First-principles data

Q: What does PBE give for a 2D sheet of HfS2?
A: The EA is 5.09 eV.

Q: What does PBE+D3 give for a sheet of Bi2Te3 (-1% biaxial strain in its plane)?
A: The EA is 4.32 eV.

Task: estimate the PBE result for a 2D sheet of SnCdO2 (at the lattice parameters of PbSnO2).
Answer: EA 3.17 eV

Q: What does PBE give for a 2D sheet of SnTiS4?
A: The EA is 6.33 eV.